Simulation summary

Within PET-OMat-S (machine-learned potential), cubic YScZnIn (110) in F-43m, no. 216 (7.5 Å thick) is found to have a surface energy of 1.0 J m⁻².